Computed values

* InBY4Sb6 (Cm): r²SCAN+SOC density of states within about 0.4 eV of the Fermi level 0.189 states/eV per atom